DFT results

| compound | space group | functional | C44 [GPa] | Poisson's ratio from the Hill-averaged bulk and shear moduli | longitudinal wave speed cL in a polycrystal [km/s] | transverse elastic wave velocity in the polycrystal [km/s] | Debye temperature from elastic constants [K] |
|---|---|---|---|---|---|---|---|
| CrNi₈ | I4/mmm | MEAM (force field) | 123.5 | 0.300 | 5.862 | 3.132 | 468.2 |